Computed values

Calculations on rhombohedral Cu₆MnO₈ (R3̄m, rhombohedral) (on the lattice of Ni6MnO8) with GGA-PBE yield an average DOS within approximately ±0.4 eV of the Fermi level of 0.524 states/eV per atom and a degree of spin polarisation around E_F of -0.27 %.